Computed values

According to DFT (PBEsol), a freestanding sheet of WSeTe (-1% biaxial strain in its plane) (remark: doubtful) has a CBM depth below vacuum of 3.88 eV.
According to DFT (PBE), a sheet of Hf2TiSe6 (+2% uniaxial strain in its plane, at right angles to a shortest lattice vector) has a CBM depth below vacuum of 5.18 eV.